A neutral Ag-on-Zr antisite in Zr2AgAl2 in P4/mbm (40-atom cell) was studied in r²SCAN, where its density of states within about 0.4 eV of the Fermi level equals 0.487 states/eV per atom.